First-principles data

Sm₃ReO₈ (P2₁/c) / r²SCAN / density: 8.27 g/cm^3 / formation energy with respect to competing phases: -104 meV/atom
Pb2CdS3 (P-3m1) / r2SCAN+rVV10 / density: 7.18 g/cm^3 / cohesive energy of the solid: 3.47 eV per atom
CsPt₂Ga (I-42d) / r2SCAN+rVV10 / density: 9.30 g/cm^3 / formation energy with respect to competing phases: 498 meV/atom / cohesive energy of the solid: 3.92 eV per atom / total DOS at the Fermi energy: 0.00 per eV per atom
Na₂Zr₆C₅ (P-3m1) / r2SCAN+rVV10 / density: 4.92 g/cm^3 / formation energy with respect to competing phases: 103 meV/atom / cohesive energy of the solid: 6.63 eV per atom / total DOS at the Fermi energy: 0.30 per eV per atom
Ca₁₂H₄Si₃O₁₆ (P-4) / r²SCAN / density: 3.00 g/cm^3 / cohesive energy of the solid: 5.47 eV per atom
Al2GeS2 (P-3m1) / r2SCAN+D4 / density: 2.86 g/cm^3 / formation energy with respect to competing phases: 85 meV/atom
Bi₃O₂S₂I (P4mm) / r2SCAN+D4 / density: 7.58 g/cm^3
PdO₂ (C2/m) / r2SCAN+rVV10 / density: 6.94 g/cm^3 / formation energy with respect to competing phases: 27 meV/atom / cohesive energy of the solid: 3.86 eV per atom [experiment: PdO2 (rutile, P42/mnm): density = 7.44 g/cm³ (powder, pycnometric)]
La₂ReO₄Cl₂ (Cmmm) / r2SCAN+rVV10 / density: 5.76 g/cm^3 / formation energy with respect to competing phases: 152 meV/atom / cohesive energy of the solid: 6.19 eV per atom
Ti2GeO6 (P321) / r²SCAN / density: 4.90 g/cm^3 / formation energy with respect to competing phases: 31 meV/atom / cohesive energy of the solid: 6.16 eV per atom
Rb₃₁RaAcTi₇O₃₂ (P1) / r2SCANh / density: 4.15 g/cm^3 / formation energy with respect to competing phases: 16 meV/atom
CuZn₄S₄Cl (P2₁3) / r²SCAN / density: 4.10 g/cm^3 / formation energy with respect to competing phases: 51 meV/atom / cohesive energy of the solid: 3.17 eV per atom
AlSiCN (P3m1) / r²SCAN / density: 3.24 g/cm^3 / cohesive energy of the solid: 6.10 eV per atom
PbAlSbO₆ (P312) / r2SCAN+rVV10 / density: 6.57 g/cm^3 / formation energy with respect to competing phases: 264 meV/atom / cohesive energy of the solid: 4.64 eV per atom
MoGa₂ (Cmcm) / HSE / density: 8.66 g/cm^3 / formation energy with respect to competing phases: 1 meV/atom
Co₅Cu₃Al₈ (Pm-3m) / r²SCAN / density: 6.04 g/cm^3 / formation energy with respect to competing phases: 40 meV/atom / cohesive energy of the solid: 4.40 eV per atom / total DOS at the Fermi energy: 0.35 per eV per atom
La2Cu2O5 (Pbam) / r2SCAN+U / density: 7.17 g/cm^3 / formation energy with respect to competing phases: 18 meV/atom
BiAl(BO₃)₂ (C2) / r2SCAN+rVV10 / density: 4.81 g/cm^3 / formation energy with respect to competing phases: 54 meV/atom / cohesive energy of the solid: 6.09 eV per atom
TbMoSi (Pmmn) / r²SCAN / density: 8.04 g/cm^3 / formation energy with respect to competing phases: 29 meV/atom / total DOS at the Fermi energy: 0.56 per eV per atom
Pb21V7O27(PO4)7Te (R3) / r2SCAN+rVV10 / density: 7.38 g/cm^3 / formation energy with respect to competing phases: 38 meV/atom / cohesive energy of the solid: 5.15 eV per atom
NaFe₇Co₁₆Sn₇P (F-43m) / r²SCAN / density: 8.83 g/cm^3 / formation energy with respect to competing phases: 111 meV/atom / cohesive energy of the solid: 4.28 eV per atom / total DOS at the Fermi energy: 0.14 per eV per atom
LaCuTe2 (P21/c) / r2SCAN+rVV10 / density: 6.85 g/cm^3 / formation energy with respect to competing phases: 45 meV/atom / cohesive energy of the solid: 4.53 eV per atom
BaPtSn (P2₁3) / r²SCAN / density: 8.20 g/cm^3 / formation energy with respect to competing phases: -92 meV/atom / cohesive energy of the solid: 4.62 eV per atom / total DOS at the Fermi energy: 0.20 per eV per atom
LiNb₈O₁₀ (Pmmm) / r²SCAN / density: 6.77 g/cm^3 / formation energy with respect to competing phases: 70 meV/atom / cohesive energy of the solid: 6.61 eV per atom / total DOS at the Fermi energy: 0.28 per eV per atom